PtSn5 intermetallic (I4/mcm, tetragonal) | r²SCAN | states at the Fermi level per eV per atom of its element (Pt 5d): 0.26 | states at the Fermi level per eV per atom of its element (Sn 5s): 0.099 | states at the Fermi level per eV per atom of its element (Sn 5p): 0.43
calcium nickel manganese oxide Ca3NiMnO6 (R-3c, rhombohedral) | r2SCAN+U | mean Bader basin volume (Ca): 11.3 Å³ | mean Bader basin volume (Ni): 10.2 Å³ | mean Bader basin volume (Mn): 6.4 Å³ | mean Bader basin volume (O): 12.6 Å³